| Formula | Space group | Theory | Remark | Result |
|---|---|---|---|---|
| PrAsO4 | I4_1/a, tetragonal | HSE06 with spin-orbit coupling where it matters, at 300 K | without spin-orbit coupling | density-of-states mass of the electrons in HSE06 0.79 mₑ |
| MgZn2Te3 | Cc, monoclinic | r²SCAN+rVV10 | - | shear modulus 20 GPa; Young's modulus 52 GPa |